crystal	symmetry	system	functional	E_strained − E_unstrained [meV/atom]	half-trace of the in-plane stress tensor (compression negative) [GPa]
Al3NAs2	I-4m2, no. 119	+1.5% biaxial strain in the (001) plane	LDA	3.403	2.128
GeSi3	R3m, no. 160	+0.8% biaxial strain in the (0001) plane	r²SCAN	1.749	1.738